We ran HSE06 on r2SCAN geometries on an O atom (bonded to 1 Ga and 2 Zn at 1.80 to 1.97 Å) in amorphous InGaZnO4 (cooled at 270 K/ps) (defect-free, quenched sample 8) (remark: such values missed their lab check; a learned potential made the glass) and found that its quadrupole coupling C_Q of ¹⁷O is 4.71 MHz.